Simulation summary

At the r2SCAN+rVV10 level, YSeI (#59) shows a formation enthalpy of -2.10 eV per atom.
At the DFT-HSE06 level, In4GaAl3As8 (I-4m2) (remark: doubtful: it includes the strain energy of another functional's geometry) shows a formation enthalpy of -0.46 eV per atom.